Calculated properties

| compound | symmetry | case | theory | result |
|---|---|---|---|---|
| Ti4AgAl3 | Pmmm, no. 47 | - | TPSS | density of states within about 0.2 eV of the Fermi level 0.990 states/eV per atom |
| SrZn4 | I4/mmm, no. 139 | - | r2SCAN+rVV10 | density of states within about 0.2 eV of the Fermi level 0.335 states/eV per atom |
| YAuC2 | Amm2, no. 38 | in the YRhC2 lattice | LDA | density of states within about 0.2 eV of the Fermi level 0.233 states/eV per atom; mean Fermi velocity 5.201 10⁵ m/s |
| Hf2GaC | P63/mmc, no. 194 | - | r2SCAN+SOC | density of states within about 0.2 eV of the Fermi level 0.269 states/eV per atom |
| ordered Sn0.875Si0.125 | R3m, no. 160 | under biaxial strain of +1.5% in the (11-20) plane | GGA-PBEsol | density of states within about 0.2 eV of the Fermi level 0.089 states/eV per atom; energy relative to the unstrained cell 3.836 meV/atom; mean in-plane stress, positive in tension 1.229 GPa |
| ordered TiGe0.5Si0.5 | Pmma, no. 51 | - | GGA-PBEsol | density of states within about 0.2 eV of the Fermi level 0.550 states/eV per atom; shear modulus (Hill average) 44.87 GPa; Young's modulus (Hill average) 119.3 GPa; Poisson's ratio (Hill average) 0.330; longitudinal speed of sound in a polycrystal 6.053 km/s; transverse speed of sound in a polycrystal 3.051 km/s |
| Be2Zr | P6/mmm, no. 191 | - | GGA-PBEsol | density of states within about 0.2 eV of the Fermi level 0.652 states/eV per atom; mean Fermi velocity 3.962 10⁵ m/s; Drude plasma energy (mean over directions) 4.658 eV; Drude plasma energy (in the basal plane) 4.143 eV; Drude plasma energy (along c) 5.548 eV; resistivity times mean free path, ρλ (mean over directions) 9.831 10⁻¹⁶ Ω m² |
| Cu2Si | Fm-3m, no. 225 | - | HISS | density of states within about 0.2 eV of the Fermi level 0.292 states/eV per atom; mean Fermi velocity 13.49 10⁵ m/s |
| AgLaY | Cmcm, no. 63 | - | r²SCAN | density of states within about 0.2 eV of the Fermi level 0.985 states/eV per atom |
| WGeSi | C2/m, no. 12 | - | HISS | density of states within about 0.2 eV of the Fermi level 0.059 states/eV per atom |
| LaNi3Rh2 | Cmmm, no. 65 | - | SG4 | density of states within about 0.2 eV of the Fermi level 1.054 states/eV per atom |
| BaScAl | P4/nmm, no. 129 | - | HISS | density of states within about 0.2 eV of the Fermi level 0.228 states/eV per atom |